First-principles data

We ran B3LYP on TiSnSe4O12 (P-1) (remark: doubtful: it includes the strain energy of another functional's geometry) and found that its enthalpy of mixing ΔH_mix from the P21/c end members SnSe2O6 and TiSe2O6 is 1.234 meV atom⁻¹.